Simulation summary

TASK gives Sn on Ga's site near the interface of amorphous Al2O3 on β-Ga2O3(-201) (2.3 Å into the β-Ga2O3 from interface 1) (remark: one site in one model; shallow levels aren't counted) a stable charge across the gap of β-Ga2O3 of 1 e.